Simulation summary

compound & space group & theory & remark & MgCuF$_{4}$–BeCuF$_{4}$ mixing energy (P21/c endmembers as reference) [meV atom⁻¹] \\
\hline
MgBeCu$_{2}$F$_{8}$ & P$\bar{1}$ & r²SCAN & doubtful: the cell and its end members may not have kept one structure & 9.048 \\